First-principles data

When NaCaSb [No. 62] is calculated with r2SCAN, the volume is 32 Å³ per atom. We ran HSEsol on Cs3BiO3 [No. 198] and found that its calculated band gap is 4.2 eV. When Rb2MgH4 [Pnma] is calculated with diffusion Monte Carlo on cohesion (with LDA's fixed nodes), the cohesive energy by diffusion Monte Carlo is 2.10 eV per atom. When KCrF4 [No. 36] is calculated with PBE, the net magnetic moment is 0.0 μB per atom. We ran r2SCAN on BaLaAgSe3 [No. 63] and found that its net magnetic moment is 0.0 μB per atom. When Sc2TiFe2Si3 [No. 63] is calculated with PBE, the density is 4.59 g/cm³, the energy above competing phases is 49 meV/atom, the cohesive energy is 5.34 eV/atom and the states at Fermi level is 0.68 per eV per atom. We ran r2SCAN on Ca2BN2I [C2/m] and found that its net magnetic moment is 0.0 μB per atom. When Ba2Sr2Os2O9 [P321] (transition: Néel) is calculated with r2SCAN linear response, Monte Carlo, the Néel temperature by linear response is 338 K. We ran r2SCAN on ReTe2 (rhenium ditelluride) [No. 205] and found that its net magnetic moment is 0.3 μB per atom. We ran a learned potential, which relaxed it where DFT didn't on Sc6Be16Si7 [No. 174] and found that its volume, as a learned potential alone relaxes it is 12.57 Å³ per atom, its formation energy, as a learned potential alone relaxes it is -0.337 eV per atom and its energy above rivals, as a learned potential alone relaxes it is 51 meV per atom. We ran PBE on NaGdMnF6 [No. 143] and found that its volume is 13 Å³ per atom. We ran r2SCAN on LaFe4Si12 [No. 204] and found that its formation energy is 0.1 eV per atom. We ran r2SCAN on Ir2MnAl [No. 166] and found that its volume is 14 Å³ per atom. We ran r2SCAN+rVV10 on LiSr2Mg2N3 [P3m1] and found that its density is 3.98 g/cm³, its energy above competing phases is 52 meV/atom and its cohesive energy is 3.71 eV/atom. When Ag2PdBr2Cl4 [No. 58] is calculated with r2SCAN, the calculated band gap is 0.0 eV. We ran PBE on Cs3Al2S4Br [C2/m] and found that its density is 2.91 g/cm³, its energy above competing phases is 46 meV/atom and its cohesive energy is 3.66 eV/atom.